{"formula": "AgTi2", "sg": "I4/mmm, No. 139", "xc": "r2SCAN meta-GGA", "bulk modulus [GPa]": 121}
{"formula": "AgZn2InTe4", "sg": "I-4", "xc": "r2SCAN+rVV10", "calculated least direct gap [eV]": 0.88}